DFT results

hexagonal Tc3Ir (No. 194) was studied in DFT-r2SCAN, where its net magnetic moment μ equals 0.00 μB/atom.